formula; symmetry; theory; result
Lu6TeO12; R-3; PBEsol; volume 12.7 Å³/atom
NbV4W; F-43m; MACE-MPA-0 (machine-learned potential); "shear modulus (Hill average) 95.80 GPa; Young's modulus (Hill average) 250.2 GPa; elastic constant C11 325.7 GPa; elastic constant C12 158.9 GPa; elastic constant C44 105.1 GPa; Poisson's ratio (Hill average) 0.306"